transition-state theory on optB88-vdW//r2SCAN+rVV10 gives H2O adsorbed on a full inhibitor layer of ethanethiol (bound by EtSH + OH* → C2H5S* + H2O; 3.3 per nm²) on a-HfO<sub>2</sub> (6.7 OH/nm²) (1.19 nm² periodic slab model) (remark: r2SCAN+rVV10 missed its lab check on layers' densities and losses; one patch of a glass that a learned potential made; the reference surface relaxed to a lower form) a Arrhenius activation energy of molecular desorption (250 °C) of 0.52 eV, a log10 of the rate constant of molecular desorption in s⁻¹ (150 °C) of 9.8, a log10 of the rate constant of molecular desorption in s⁻¹ (250 °C) of 11.0, a log10 of the rate constant of molecular desorption in s⁻¹ (350 °C) of 11.8 and a log10 of the rate constant of molecular desorption in s⁻¹ (450 °C) of 12.3.
transition-state theory on optB88-vdW//r2SCAN+rVV10 predicts that MoCl5 adsorbed on a full inhibitor layer of (dimethylamino)dimethyl(3,3,3-trifluoropropyl)silane (bound by SiMe2(C2H4CF3)(NMe2) → SiC6H13NF3* + CH3*; 1.3 per nm²), less one molecule per cell, on bare W(110) surface (1.48 nm² periodic slab model) (remark: not checked against measurements; with estimated vibrations) has a Arrhenius activation energy of molecular desorption (400 °C) of 5.69 eV, a log10 of the rate constant of molecular desorption in s⁻¹ (250 °C) of -36.1, a log10 of the rate constant of molecular desorption in s⁻¹ (400 °C) of -23.9 and a log10 of the rate constant of molecular desorption in s⁻¹ (550 °C) of -16.1.
transition-state theory on optB88-vdW//r2SCAN+rVV10 predicts that bis(ethylcyclopentadienyl)ruthenium adsorbed on a full inhibitor layer of phenylphosphonic acid (bound by PhPO3H2 → PC6H6O3* + ½ H2; 1.9 per nm²) on bare Ru(0001) surface (1.57 nm² periodic slab model) (remark: not checked against measurements; with estimated vibrations) has a Arrhenius activation energy of molecular desorption (250 °C) of 1.14 eV, a log10 of the rate constant of molecular desorption in s⁻¹ (150 °C) of 4.7, a log10 of the rate constant of molecular desorption in s⁻¹ (250 °C) of 7.3 and a log10 of the rate constant of molecular desorption in s⁻¹ (350 °C) of 9.0.
transition-state theory on rev-vdW-DF2//r2SCAN+rVV10 gives tricarbonyl(trimethylenemethane)ruthenium adsorbed on a full inhibitor layer of (dimethylamino)dimethyl(3,3,3-trifluoropropyl)silane (bound by SiMe2(C2H4CF3)(NMe2) + H* → SiC5H10F3* + C2H7N; 2.1 per nm²), less one molecule per cell, on a-SiO<sub>2</sub> (4.1 OH/nm²) (1.45 nm² periodic slab model) (remark: not checked against measurements; one patch of a glass that a learned potential made; the slab has a lower form; with estimated vibrations) a Arrhenius activation energy of molecular desorption (250 °C) of 0.48 eV, a log10 of the rate constant of molecular desorption in s⁻¹ (150 °C) of 11.8 and a log10 of the rate constant of molecular desorption in s⁻¹ (250 °C) of 12.9.
transition-state theory on rev-vdW-DF2//r2SCAN+rVV10 gives WOCl4 adsorbed on a full inhibitor layer of butanethiol (bound by BuSH → C4H9S* + ½ H2; 5.6 per nm²), less one molecule per cell, on bare (100) face of TiN (1.78 nm² periodic slab model) (remark: not checked against measurements; it binds more strongly between the inhibitors; rates may be too high at low temperature; the adsorbed precursor is ionized, so this holds only at about one per cell; the reference layer relaxed to a lower form; with estimated vibrations) a Arrhenius activation energy of molecular desorption (400 °C) of 0.66 eV, a log10 of the rate constant of molecular desorption in s⁻¹ (250 °C) of 10.3, a log10 of the rate constant of molecular desorption in s⁻¹ (400 °C) of 11.8 and a log10 of the rate constant of molecular desorption in s⁻¹ (550 °C) of 12.6.
transition-state theory on HSE06-D3(BJ)//r2SCAN+rVV10 predicts that H2O adsorbed on a full inhibitor layer of acetylacetone (enol) (bound by Hacac + OH* → C5H7O2* + H2O; 3.6 per nm²) on amorphous Al2O3 with 7.2 OH per nm² (1.11 nm² cell) (remark: r2SCAN+rVV10 missed its lab check on layers' densities and losses; one patch of a glass that a learned potential made; the slab has a lower form) has a Arrhenius activation energy of molecular desorption (250 °C) of 0.69 eV, a log10 of the rate constant of molecular desorption in s⁻¹ (150 °C) of 8.0, a log10 of the rate constant of molecular desorption in s⁻¹ (250 °C) of 9.6, a log10 of the rate constant of molecular desorption in s⁻¹ (350 °C) of 10.6 and a log10 of the rate constant of molecular desorption in s⁻¹ (450 °C) of 11.4.